Relaxed structures from a DFT study of these cases:
- N on Si's site with added H near the interface of SiO2 on Si(001) (model 2)
- N on Si's site near the interface of SiO2 on Si(001) (model 2)

They can include metastable forms and reference structures, such as a clean host or a free molecule. Learned potentials proposed many of the starting structures, and made any amorphous part.

A periodic cell (H7NO84Si166, charge +2), relaxed in r2SCAN:
258
Lattice="12.1738 0 0 0 12.1738 0 0.0833 -0.0539 29.9199" pbc="T T T"
H 12.147 8.206 0.075
Si 9.068 6.971 0.204
Si 7.011 10.768 0.531
Si 4.104 5.274 0.661
O 7.852 7.961 0.654
Si 0.924 0.428 0.811
O 8.605 5.616 0.965
H 3.515 1.25 1.141
Si 10.05 3.023 1.095
O 3.873 6.826 1.065
Si 11.166 7.785 1.09
Si 4.901 1.778 1.219
Si 0.014 4.115 1.21
O 2.032 11.445 1.157
Si 10.89 11.675 1.266
Si 7.306 8.865 1.921
O 2.98 9.125 1.914
Si 6.144 0.074 2.213
Si 8.726 4.605 2.242
Si 1.123 2.356 2.295
Si 4.729 3.78 2.368
Si 3.54 7.671 2.416
Si 9.903 1.174 2.509
Si 12.042 6.086 2.459
Si 10.989 9.686 2.472
Si 2.506 10.594 2.464
Si 6.724 4.284 3.543
Si 5.589 8.014 3.51
Si 9.017 9.215 3.609
Si 4.345 11.533 3.624
Si 7.899 0.689 3.66
Si 2.949 3.025 3.674
Si 1.786 6.689 3.693
Si 10.274 5.466 3.829
Si 0.628 10.275 3.841
Si 11.645 1.835 3.881
Si 6.122 6.135 4.908
Si 3.672 1.199 4.993
Si 7.271 2.508 5.03
Si 2.382 4.855 5.047
Si 9.603 7.362 5.022
Si 4.952 9.736 5.005
Si 8.476 11.008 5.019
Si 1.207 8.45 5.143
Si 10.972 3.667 5.176
Si 0.056 12.154 5.173
Si 4.271 5.485 6.312
Si 5.435 1.873 6.414
Si 9.104 3.045 6.433
Si 7.846 6.714 6.415
Si 11.463 7.952 6.379
Si 3.069 9.158 6.368
Si 6.694 10.378 6.419
Si 10.319 11.565 6.399
Si 1.91 0.648 6.471
Si 0.625 4.295 6.497
Si 3.703 7.311 7.716
Si 6.089 0.032 7.754
Si 9.727 1.201 7.767
Si 4.829 3.718 7.821
Si 8.509 4.88 7.771
Si 12.085 6.125 7.77
Si 7.264 8.536 7.777
Si 10.909 9.745 7.778
Si 2.481 10.957 7.78
Si 1.268 2.488 7.882
Si 1.684 7.147 8.83
Si 7.924 0.579 9.122
Si 11.581 1.765 9.115
Si 6.708 4.241 9.136
Si 9.092 9.116 9.132
Si 0.601 10.373 9.075
Si 4.29 11.587 9.128
Si 10.323 5.469 9.169
Si 5.448 7.928 9.152
Si 3.046 3.121 9.365
H 2.327 5.301 10.119
Si 7.346 2.39 10.48
Si 11.078 3.618 10.451
Si 5.986 6.038 10.461
Si 9.668 7.296 10.495
Si 4.861 9.766 10.507
Si 8.526 10.936 10.501
Si 12.202 12.135 10.538
Si 3.696 1.186 10.56
Si 1.182 8.589 10.553
N 2.579 4.498 10.719
Si 0.87 4.184 11.722
Si 9.208 2.964 11.812
Si 4.114 5.276 11.754
Si 1.885 0.502 11.909
Si 5.55 1.742 11.893
Si 7.833 6.682 11.853
Si 11.502 7.905 11.855
Si 3.048 9.156 11.877
Si 6.702 10.339 11.854
Si 10.37 11.476 11.88
Si 0.056 6.021 13.046
Si 8.52 4.801 13.077
Si 3.63 7.225 13.072
Si 9.732 1.117 13.213
Si 1.308 2.385 13.164
Si 4.899 3.576 13.187
Si 7.341 8.558 13.22
Si 10.979 9.69 13.337
Si 6.057 12.079 13.29
Si 2.439 10.887 13.388
Si 11.614 1.779 14.448
Si 10.339 5.387 14.394
Si 1.805 6.705 14.401
Si 6.754 4.233 14.5
Si 5.492 7.874 14.458
Si 7.893 0.484 14.607
Si 3.108 2.975 14.553
Si 9.132 9.134 14.707
Si 0.594 10.309 14.788
Si 4.282 11.453 14.77
Si 2.562 4.942 15.702
Si 7.399 2.416 15.836
Si 10.981 3.579 15.767
Si 6.367 6.152 15.793
Si 9.443 7.07 15.835
Si 12.155 0.121 16.021
Si 3.679 1.217 16.008
Si 1.159 8.311 15.991
Si 4.856 9.495 16.092
Si 8.492 10.949 16.173
O 7.905 6.586 16.359
Si 0.624 4.435 16.956
Si 4.246 5.986 17.04
Si 11.492 7.235 17.143
Si 5.589 1.947 17.209
Si 9.347 2.589 17.179
Si 10.103 0.254 17.256
Si 3.217 8.173 17.301
Si 1.793 0.851 17.372
Si 6.742 9.896 17.537
O 12.139 5.805 17.604
O 5.338 3.282 18.1
O 6.098 0.793 18.218
H 2.141 11.872 18.239
Si 1.463 2.948 18.526
O 11.325 8.034 18.531
O 9.125 3.357 18.629
Si 4.283 4.35 18.713
O 3.007 8.496 18.894
O 2.902 3.552 19.018
Si 6.027 11.566 19.015
O 9.915 10.136 19.147
O 8.834 7.819 19.432
Si 7.276 8.343 19.36
Si 10.491 11.626 19.419
O 6.25 7.073 19.482
Si 10.242 8.619 19.559
O 4.525 11.392 19.603
O 0.475 2.9 19.801
O 12.061 11.66 19.862
O 4.865 4.902 20.11
Si 8.892 3.181 20.236
O 7.076 11.642 20.248
O 7.885 1.942 20.47
Si 2.946 8.316 20.512
H 7.034 9.167 20.565
O 9.641 0.03 20.67
Si 5.377 6.334 20.66
O 2.323 0.017 20.792
O 10.305 2.846 20.937
Si 8.108 0.438 21.024
O 8.238 4.472 20.965
O 4.074 7.245 20.994
O 1.445 7.915 20.951
O 10.979 8.657 20.982
Si 3.659 11.275 20.966
Si 11.885 2.724 21.211
O 3.272 9.731 21.198
Si 0.752 12.079 21.186
Si 12.199 7.896 21.735
O 0.157 1.282 21.782
O 11.72 6.357 21.795
O 6.318 5.981 21.933
O 4.558 11.738 22.216
O 0.105 3.831 22.296
Si 7.349 4.772 22.305
O 0.662 10.943 22.302
H 7.905 0.336 22.47
O 6.595 3.402 22.752
Si 12.012 5.275 22.948
O 0.108 8.607 23.197
O 8.262 5.221 23.57
Si 12.22 10.186 23.575
O 1.164 5.773 23.704
Si 4.59 0.016 23.765
O 4.957 1.581 23.762
O 10.713 10.741 23.796
O 10.825 5.302 24.026
Si 6.114 2.639 24.102
O 3.131 11.911 24.41
Si 9.431 4.79 24.613
O 5.701 11.399 24.616
O 9.55 3.176 24.729
O 7.331 1.844 24.836
O 8.203 10.656 24.768
O 0.96 10.478 24.886
O 3.245 5.225 25.02
O 5.624 6.358 24.964
O 6.328 8.885 24.96
Si 9.725 11.101 25.027
O 5.5 3.748 25.093
O 9.674 0.543 25.239
Si 1.659 5.406 25.182
Si 6.724 10.402 25.341
Si 8.836 1.917 25.441
Si 4.753 5.104 25.501
Si 2.384 10.976 25.489
O 0.979 3.984 25.611
Si 6.054 7.609 25.89
O 3.318 9.713 25.88
O 9.199 5.462 26.072
O 1.276 6.626 26.187
O 10.293 10.188 26.236
O 2.914 2.44 26.554
O 7.383 7.258 26.744
O 0.448 1.563 26.82
Si 1.383 2.911 26.761
O 4.86 7.913 26.939
O 2.145 11.754 26.886
O 8.766 2.24 27.026
O 6.664 10.561 26.977
O 4.734 5.17 27.121
H 3.633 2.665 27.154
Si 8.283 6.03 27.275
Si 3.728 8.998 27.282
O 12.012 8.509 27.5
Si 1.087 7.439 27.574
Si 11.125 9.881 27.572
Si 0.898 0.235 27.666
O 7.315 4.821 27.78
O 2.422 8.298 27.927
O 11.999 11.218 27.866
O 5.433 2.932 28.09
O 1.16 3.691 28.149
Si 5.777 4.524 28.154
O 5.48 0.306 28.274
O 4.407 10.058 28.322
Si 5.812 10.88 28.341
O 9.28 0.157 28.497
Si 8.868 1.724 28.533
O 9.164 6.589 28.529
O 0.906 6.289 28.727
O 10.008 9.79 28.778
Si 5.858 1.684 29.038
O 1.266 0.752 29.168
O 7.451 1.811 29.307
Si 1.307 4.802 29.283
O 9.868 2.644 29.416
O 5.491 5.139 29.618
Si 9.386 11.1 29.578
O 2.868 4.748 29.774

A periodic cell (H7NO84Si166, charge +2), relaxed in r2SCAN:
258
Lattice="12.1738 0 0 0 12.1738 0 0.0833 -0.0539 29.9199" pbc="T T T"
H 12.152 8.178 0.069
Si 9.077 6.941 0.205
Si 7.033 10.727 0.536
Si 4.117 5.237 0.664
O 7.864 7.917 0.69
Si 0.938 0.392 0.815
O 8.629 5.567 0.94
H 3.53 1.21 1.149
Si 10.067 2.999 1.089
O 3.891 6.786 1.076
Si 11.178 7.747 1.085
Si 4.918 1.735 1.228
Si 0.029 4.088 1.207
O 2.046 11.412 1.166
Si 10.916 11.628 1.26
O 2.987 9.079 1.899
Si 7.335 8.832 1.956
Si 6.153 0.021 2.218
Si 8.745 4.581 2.237
Si 1.132 2.324 2.291
Si 4.744 3.741 2.367
Si 3.551 7.633 2.422
Si 9.932 1.138 2.482
Si 12.057 6.054 2.459
Si 11.003 9.64 2.468
Si 2.516 10.542 2.462
Si 6.739 4.264 3.534
Si 5.594 7.989 3.522
Si 7.942 0.632 3.628
Si 9.063 9.158 3.648
Si 4.361 11.45 3.628
Si 2.959 2.988 3.668
Si 1.797 6.656 3.702
Si 10.288 5.447 3.831
Si 0.644 10.194 3.842
Si 11.653 1.808 3.877
Si 6.134 6.115 4.906
Si 3.683 1.138 4.952
Si 7.339 2.466 4.969
Si 2.395 4.817 5.045
Si 8.505 10.975 5.019
Si 9.677 7.319 5.09
Si 4.926 9.667 5.06
Si 0.03 12.087 5.117
Si 10.977 3.648 5.171
Si 1.223 8.396 5.181
Si 5.519 1.759 6.301
Si 4.281 5.462 6.308
Si 1.92 0.487 6.383
Si 9.117 3.021 6.437
Si 7.863 6.688 6.413
Si 6.719 10.331 6.402
Si 10.341 11.517 6.418
Si 0.632 4.266 6.493
Si 11.555 7.843 6.502
Si 3.081 9.003 6.462
Si 6.123 -0.012 7.735
Si 1.201 2.345 7.724
Si 4.949 3.636 7.662
Si 9.747 1.182 7.77
Si 8.492 4.862 7.772
Si 7.289 8.517 7.772
Si 10.941 9.704 7.798
Si 2.477 10.87 7.783
Si 0.026 6.028 7.931
Si 3.66 7.173 7.857
Si 3.228 2.565 8.783
Si 7.934 0.578 9.12
Si 11.591 1.755 9.142
Si 6.686 4.235 9.143
Si 5.47 7.919 9.132
Si 9.103 9.114 9.136
Si 0.62 10.305 9.124
Si 4.316 11.511 9.081
Si 10.3 5.461 9.167
Si 1.856 6.612 9.382
H 2.583 4.435 10.133
Si 3.709 1.132 10.527
Si 7.345 2.4 10.469
Si 11.059 3.651 10.452
Si 5.967 6.071 10.466
Si 9.667 7.305 10.505
Si 4.866 9.741 10.521
Si 8.525 10.943 10.501
Si 12.2 12.111 10.528
Si 1.194 8.54 10.577
N 2.312 5.229 10.732
Si 0.767 4.442 11.736
Si 9.193 2.999 11.814
Si 4.015 5.539 11.759
Si 1.851 0.587 11.882
Si 5.524 1.814 11.861
Si 7.819 6.716 11.855
Si 11.477 7.973 11.882
Si 3.015 9.241 11.897
Si 6.691 10.381 11.855
Si 10.354 11.516 11.886
Si 1.306 2.537 13.076
Si 4.801 3.689 13.099
Si 8.487 4.839 13.08
Si 12.123 6.136 13.145
Si 9.717 1.163 13.207
Si 3.624 7.385 13.163
Si 7.329 8.606 13.226
Si 6.031 12.146 13.274
Si 10.952 9.752 13.354
Si 2.418 10.99 13.386
Si 11.616 1.869 14.392
Si 10.263 5.441 14.448
Si 1.77 6.786 14.433
Si 3.079 3.051 14.521
Si 6.681 4.295 14.46
Si 5.496 7.967 14.506
Si 7.871 0.541 14.598
Si 9.109 9.182 14.722
Si 0.579 10.381 14.785
Si 4.268 11.526 14.769
Si 2.538 5.004 15.697
Si 7.358 2.478 15.812
Si 10.961 3.625 15.762
Si 6.329 6.206 15.801
Si 9.393 7.123 15.872
Si 12.144 0.209 15.984
Si 3.658 1.298 15.982
Si 1.131 8.394 16.023
Si 4.845 9.581 16.119
Si 8.468 11.007 16.169
O 7.858 6.63 16.396
Si 0.605 4.484 16.948
Si 4.216 6.045 17.042
Si 10.089 0.315 17.231
Si 5.561 2.011 17.201
Si 9.316 2.643 17.16
Si 11.463 7.291 17.16
Si 1.78 0.917 17.349
Si 3.203 8.241 17.311
O 12.123 5.857 17.585
Si 6.731 9.964 17.552
O 5.322 3.353 18.087
O 6.043 0.855 18.221
H 2.133 11.931 18.206
Si 1.45 3 18.516
O 9.105 3.414 18.61
O 11.302 8.04 18.575
Si 4.264 4.409 18.712
O 3.01 8.543 18.908
O 2.886 3.605 19.015
Si 6.005 11.627 19.018
O 9.931 10.18 19.127
Si 7.247 8.406 19.382
Si 10.493 11.675 19.395
O 6.233 7.127 19.501
O 8.806 7.892 19.47
Si 10.227 8.668 19.582
O 4.508 11.419 19.608
O 0.464 2.93 19.79
O 12.06 11.708 19.847
O 4.849 4.951 20.111
Si 8.88 3.232 20.218
O 7.054 11.706 20.25
O 7.875 1.992 20.449
Si 2.933 8.354 20.524
O 9.632 0.078 20.638
H 6.987 9.232 20.582
Si 5.364 6.377 20.675
O 2.316 0.061 20.799
O 10.293 2.891 20.916
O 1.429 7.944 20.942
Si 8.106 0.493 21.01
O 8.225 4.516 20.96
O 4.061 7.287 21.015
O 10.964 8.708 21.006
Si 3.646 11.309 20.974
Si 11.871 2.76 21.198
O 3.244 9.77 21.214
Si 0.742 12.119 21.181
Si 12.19 7.933 21.738
O 0.137 1.318 21.776
O 11.709 6.395 21.804
O 6.305 6.008 21.944
O 4.557 11.758 22.218
O 0.095 3.866 22.281
Si 7.339 4.797 22.307
O 0.65 10.978 22.292
H 7.923 0.394 22.459
O 6.589 3.421 22.746
Si 12.006 5.303 22.946
O 0.124 8.637 23.2
O 8.257 5.228 23.573
Si 12.224 10.216 23.571
O 1.163 5.781 23.706
Si 4.6 0.024 23.77
O 4.966 1.589 23.764
O 10.712 10.756 23.791
O 10.82 5.318 24.026
Si 6.122 2.648 24.097
O 3.144 11.919 24.419
Si 9.431 4.797 24.613
O 5.711 11.4 24.616
O 9.558 3.183 24.734
O 7.342 1.851 24.822
O 8.208 10.651 24.77
O 0.963 10.508 24.882
O 3.244 5.206 25.016
O 5.616 6.353 24.963
O 6.327 8.88 24.953
Si 9.729 11.103 25.027
O 5.513 3.748 25.1
O 9.676 0.544 25.24
Si 1.659 5.394 25.18
Si 6.728 10.395 25.34
Si 8.842 1.92 25.44
Si 4.751 5.097 25.505
Si 2.393 10.982 25.492
O 0.977 3.969 25.602
Si 6.051 7.605 25.885
O 3.315 9.708 25.878
O 9.201 5.465 26.073
O 1.284 6.608 26.192
O 10.306 10.185 26.228
O 2.919 2.433 26.54
O 7.378 7.253 26.741
O 0.454 1.549 26.825
Si 1.387 2.899 26.753
O 4.856 7.906 26.933
O 2.16 11.749 26.895
O 8.763 2.229 27.027
O 6.67 10.54 26.976
H 3.635 2.643 27.148
O 4.732 5.154 27.126
Si 8.278 6.026 27.273
Si 3.727 8.993 27.279
O 12.016 8.492 27.495
Si 1.093 7.425 27.576
Si 11.133 9.868 27.565
Si 0.907 0.223 27.671
O 7.314 4.81 27.77
O 2.423 8.292 27.928
O 12.011 11.201 27.866
O 5.439 2.908 28.091
O 1.169 3.681 28.14
Si 5.779 4.502 28.151
O 5.504 0.282 28.284
O 4.412 10.046 28.322
Si 5.826 10.855 28.346
O 9.289 0.145 28.505
Si 8.876 1.713 28.534
O 9.156 6.587 28.526
O 0.92 6.274 28.731
O 10.012 9.773 28.766
Si 5.871 1.665 29.044
O 1.279 0.731 29.175
O 7.463 1.804 29.315
Si 1.319 4.785 29.281
O 9.879 2.637 29.407
O 5.502 5.108 29.619
Si 9.398 11.08 29.577
O 2.879 4.72 29.773

A periodic cell (H7NO84Si166, charge +2), relaxed in r2SCAN:
258
Lattice="12.1738 0 0 0 12.1738 0 0.0833 -0.0539 29.9199" pbc="T T T"
H 12.169 8.205 0.083
Si 9.09 6.969 0.202
Si 7.028 10.756 0.54
Si 4.117 5.263 0.665
O 7.882 7.963 0.665
Si 0.932 0.412 0.822
O 8.62 5.611 0.952
H 3.527 1.232 1.147
Si 10.074 3.014 1.086
O 3.885 6.814 1.07
Si 11.188 7.777 1.095
Si 4.913 1.764 1.226
Si 0.036 4.104 1.21
O 2.033 11.427 1.182
Si 10.901 11.659 1.274
Si 7.347 8.857 1.944
O 2.993 9.111 1.924
Si 6.155 0.06 2.221
Si 8.756 4.598 2.225
Si 1.135 2.343 2.298
Si 4.739 3.767 2.372
Si 3.557 7.657 2.423
Si 9.915 1.169 2.502
Si 12.062 6.073 2.459
Si 11.011 9.673 2.485
Si 2.514 10.573 2.485
Si 6.759 4.258 3.514
Si 5.612 8.007 3.501
Si 9.062 9.181 3.65
Si 4.359 11.514 3.632
Si 7.918 0.673 3.662
Si 2.959 3.008 3.683
Si 1.804 6.675 3.7
Si 10.292 5.457 3.826
Si 11.655 1.818 3.881
Si 0.641 10.242 3.871
Si 6.194 6.126 4.854
Si 3.674 1.177 5.001
Si 7.283 2.495 5.025
Si 4.97 9.717 5.015
Si 8.505 10.998 5.025
Si 2.393 4.845 5.053
Si 9.691 7.334 5.083
Si 10.973 3.654 5.162
Si 1.222 8.415 5.173
Si 0.062 12.14 5.173
Si 4.355 5.447 6.238
Si 5.438 1.866 6.408
Si 9.113 3.025 6.432
Si 7.88 6.704 6.407
Si 3.083 9.144 6.384
Si 6.713 10.385 6.416
Si 10.345 11.533 6.418
Si 1.915 0.602 6.479
Si 0.623 4.251 6.494
Si 11.562 7.861 6.51
Si 3.996 7.358 7.539
Si 6.092 0.037 7.754
Si 9.734 1.181 7.769
Si 4.821 3.725 7.806
Si 8.485 4.86 7.761
Si 7.327 8.553 7.756
Si 10.954 9.716 7.798
Si 2.489 10.933 7.805
Si 1.249 2.45 7.858
Si 12.146 5.992 7.904
H 2.915 6.618 8.601
Si 7.923 0.583 9.123
Si 11.584 1.721 9.13
Si 6.685 4.25 9.133
Si 9.129 9.114 9.142
Si 0.652 10.242 9.121
Si 4.275 11.652 9.129
Si 10.278 5.416 9.179
Si 5.529 7.984 9.159
Si 2.962 3.264 9.309
Si 1.676 6.317 9.555
Si 5.972 6.067 10.45
Si 3.644 1.296 10.537
Si 7.32 2.398 10.473
Si 11.025 3.58 10.458
N 2.376 4.832 10.519
Si 9.666 7.28 10.498
Si 4.837 9.815 10.505
Si 8.521 10.938 10.499
Si 0.043 12.065 10.527
Si 1.216 8.442 10.594
Si 0.803 4.275 11.666
Si 4.013 5.394 11.664
Si 9.166 2.962 11.825
Si 6.686 10.363 11.85
Si 1.864 0.542 11.891
Si 5.508 1.783 11.874
Si 7.818 6.7 11.856
Si 11.479 7.916 11.886
Si 3.035 9.18 11.891
Si 10.361 11.484 11.878
Si 1.287 2.451 13.107
Si 4.822 3.646 13.108
Si 8.485 4.814 13.077
Si 12.172 6.041 13.074
Si 3.621 7.274 13.088
Si 9.71 1.123 13.21
Si 7.321 8.582 13.217
Si 10.953 9.712 13.345
Si 6.027 12.114 13.272
Si 2.42 10.932 13.375
Si 11.595 1.825 14.415
Si 10.293 5.399 14.413
Si 1.779 6.73 14.395
Si 3.077 3.015 14.516
Si 6.69 4.267 14.465
Si 5.484 7.898 14.469
Si 7.864 0.503 14.598
Si 9.107 9.152 14.712
Si 0.578 10.34 14.778
Si 4.263 11.48 14.76
Si 2.537 4.966 15.692
Si 7.359 2.445 15.807
Si 10.954 3.597 15.767
Si 6.34 6.171 15.794
Si 9.41 7.089 15.843
Si 12.138 0.162 15.993
Si 3.654 1.257 15.975
Si 1.138 8.34 15.985
Si 4.835 9.524 16.089
Si 8.463 10.97 16.166
O 7.877 6.593 16.37
Si 0.601 4.458 16.947
Si 4.221 6.006 17.035
Si 11.47 7.26 17.137
Si 10.081 0.279 17.235
Si 5.559 1.973 17.19
Si 9.31 2.611 17.162
Si 1.776 0.885 17.349
Si 3.197 8.196 17.294
Si 6.721 9.915 17.534
O 12.121 5.831 17.592
O 5.314 3.303 18.09
O 6.061 0.81 18.193
H 2.133 11.904 18.209
Si 1.445 2.972 18.515
O 11.309 8.053 18.529
O 9.094 3.376 18.615
Si 4.263 4.372 18.709
O 2.996 8.514 18.888
O 2.88 3.578 19.015
Si 6.004 11.589 19.001
O 9.905 10.157 19.14
O 8.818 7.845 19.431
Si 7.259 8.365 19.361
Si 10.48 11.648 19.402
O 6.239 7.091 19.485
Si 10.229 8.641 19.558
O 4.507 11.409 19.597
O 0.455 2.909 19.787
O 12.049 11.678 19.849
O 4.851 4.92 20.104
Si 8.871 3.202 20.224
O 7.059 11.669 20.228
O 7.864 1.965 20.462
Si 2.933 8.332 20.506
O 9.626 0.058 20.647
H 7.016 9.191 20.563
Si 5.364 6.35 20.66
O 2.309 0.036 20.788
O 10.287 2.869 20.921
O 1.432 7.927 20.939
Si 8.093 0.46 21.008
O 8.219 4.492 20.957
O 4.062 7.263 20.991
O 10.965 8.67 20.981
Si 3.643 11.291 20.962
Si 11.866 2.738 21.198
O 3.253 9.748 21.193
Si 0.736 12.096 21.177
Si 12.189 7.91 21.73
O 0.135 1.296 21.771
O 11.715 6.37 21.798
O 6.302 5.992 21.936
O 4.547 11.747 22.211
O 0.094 3.843 22.282
Si 7.338 4.786 22.305
O 0.649 10.958 22.292
H 7.895 0.348 22.454
O 6.59 3.413 22.753
Si 12.009 5.282 22.945
O 0.108 8.62 23.191
O 8.26 5.229 23.565
Si 12.219 10.198 23.57
O 1.165 5.766 23.704
Si 4.591 0.018 23.762
O 4.96 1.583 23.759
O 10.712 10.747 23.797
O 10.824 5.305 24.025
Si 6.114 2.642 24.101
O 3.136 11.914 24.413
Si 9.428 4.796 24.61
O 5.704 11.396 24.606
O 9.545 3.182 24.731
O 7.331 1.845 24.832
O 8.205 10.655 24.771
O 0.964 10.486 24.879
O 3.247 5.225 25.027
O 5.629 6.352 24.97
O 6.329 8.882 24.958
Si 9.726 11.104 25.03
O 5.499 3.744 25.099
O 9.674 0.546 25.239
Si 1.659 5.399 25.183
Si 6.724 10.4 25.339
Si 8.835 1.919 25.442
Si 4.755 5.102 25.509
Si 2.389 10.976 25.488
O 0.985 3.973 25.61
Si 6.057 7.608 25.892
O 3.321 9.71 25.877
O 9.199 5.47 26.068
O 1.272 6.617 26.187
O 10.298 10.191 26.237
O 2.922 2.429 26.555
O 7.385 7.263 26.749
O 0.457 1.556 26.831
Si 1.393 2.903 26.762
O 4.86 7.91 26.937
O 2.152 11.746 26.889
O 8.762 2.234 27.028
O 6.663 10.556 26.975
H 3.643 2.661 27.149
O 4.74 5.163 27.129
Si 8.288 6.036 27.276
Si 3.73 8.997 27.28
O 12.013 8.502 27.499
Si 1.089 7.433 27.574
Si 11.129 9.877 27.573
Si 0.908 0.227 27.674
O 7.324 4.823 27.782
O 2.423 8.296 27.923
O 12.006 11.21 27.87
O 5.449 2.924 28.095
O 1.175 3.689 28.147
Si 5.788 4.518 28.158
O 5.497 0.297 28.287
O 4.411 10.054 28.323
Si 5.821 10.869 28.346
O 9.291 0.152 28.502
Si 8.878 1.72 28.535
O 9.175 6.596 28.524
O 0.916 6.285 28.73
O 10.013 9.784 28.779
Si 5.873 1.679 29.047
O 1.282 0.734 29.178
O 7.466 1.809 29.318
Si 1.321 4.798 29.283
O 9.885 2.641 29.406
O 5.505 5.129 29.625
Si 9.396 11.094 29.583
O 2.883 4.742 29.77
